First-principles data

We ran PBEsol on MoB(110) surface (No. 141) (6.5 Å film) and found that its WF is 4.67 eV.
When Al12Mo(001) surface (No. 204) (7.6 Å film) is calculated with PBE, the WF is 4.06 eV.
When Mo2GeSi3(010) surface (No. 38) (4.6 Å film) is calculated with PBEsol, the WF is 4.32 eV.
We ran PBE on FeCrB8(110) surface (No. 10) (9.9 Å film) (remark: doubtful) and found that its WF is 4.91 eV.
As measured, TiN (Fm-3m) has a work function of 3.74 eV. When the (001) surface of rock-salt TiN (Fm-3m) (10.5 Å film) is calculated with PBE, the WF is 2.71 eV.
When a (110) surface slab of TiO2 (about 12 Å thick, with Se for the outermost O) is calculated with PBEsol, the WF is 4.39 eV.
When CoRu(10-10) surface (No. 164) (4.6 Å film) is calculated with PBE, the WF is 4.83 eV.
We ran PBE on ScMgGe2(010) surface (No. 38) (4.0 Å film) and found that its WF is 3.77 eV.